First-principles data

With HSE06 hybrid DFT, we obtain for UCaO4 (R-3m) (remark: doubtful) an electron effective mass m* of 3.16 m_0. With r2SCAN meta-GGA, we obtain for ordered Cd0.25Zn0.75O (Cm, no. 8) (in the unit cell of MgZn3O4) an electron effective mass m* of 0.16 m_0. Calculations on ordered NaAl0.5Ga0.5S2 (C2, no. 5) with TASK yield an electron effective mass m* of 0.85 m_0. Calculations on LuHBrI (P3m1, no. 156) with vdW-DF yield an electron effective mass m* of 1.04 m_0. Calculations on Zn5HgSSe5 (R3, no. 146) with DFT (PBEsol) yield an electron effective mass m* of 0.08 m_0. With DFT-LDA, we obtain for Be2C3 (Pnnm, no. 58) an electron effective mass m* of 0.35 m_0. Calculations on C4H8N10O8 (P-1, no. 2) with rVV10 (remark: doubtful) yield an electron effective mass m* of 4.46 m_0. Calculations on Al7PAs2Sb4 (R3m) with r2SCAN meta-GGA yield an electron effective mass m* of 0.18 m_0. With DFT (PBEsol), we obtain for perovskite potassium zinc fluoride (+1.2% (110) biaxial strain) an electron effective mass m* of 0.44 m_0. With r2SCAN meta-GGA, we obtain for In2GeS5 (P1) an electron effective mass m* of 0.31 m_0. Calculations on ordered KBr0.5I0.5 (P4/mmm, no. 123) with vdW-DF3-opt2 yield an electron effective mass m* of 0.34 m_0. With LAK, we obtain for PbCd3S4 (Pm, no. 6) (+0.75% (001) biaxial strain) an electron effective mass m* of 0.31 m_0. Calculations on C2H9N5S7 (P-1, no. 2) with HSE06+D3(BJ) yield an electron effective mass m* of 2.85 m_0. Calculations on Li2BaGeO4 (I-42m, no. 121) with HLE16 yield an electron effective mass m* of 0.72 m_0. Calculations on Ba2TlNbO6 (C2/m, no. 12) with r2SCAN meta-GGA yield an electron effective mass m* of 0.33 m_0. With AK13, we obtain for KBaP (F-43m, no. 216) (-2.4% (110) biaxial strain) an electron effective mass m* of 1.39 m_0. Calculations on C6H16I2N2Pd (C2/c, no. 15) with r2SCAN meta-GGA yield an electron effective mass m* of 1.17 m_0. With TASK, we obtain for BeCd3Te3S (R3m, no. 160) an electron effective mass m* of 0.19 m_0. With DFT (PBEsol), we obtain for HfAl2F8 (C2/m) (+2% biaxial strain in the (010) plane) (remark: doubtful) an electron effective mass m* of 8.05 m_0. With DFT-LDA, we obtain for BaPb2Te3 (P-3m1, no. 164) (+1% (0001) biaxial strain) an electron effective mass m* of 0.17 m_0. With DFT (PBEsol), we obtain for Cs4RhO4 (C2/m) (remark: doubtful) an electron effective mass m* of 2.86 m_0. Calculations on SnS2 (tin disulfide) (Fd-3m, no. 227) (sheared by +2.4% between the [001] and [110] axes) with r2SCAN meta-GGA yield an electron effective mass m* of 0.42 m_0. With vdW-DF-cx, we obtain for Pb2GeO4 (lead orthogermanate) (I4/mmm, no. 139) (pressure: 16 GPa) an electron effective mass m* of 0.26 m_0. With DFT (PBEsol), we obtain for argyrodite Li6PSe5Cl an electron effective mass m* of 0.30 m_0.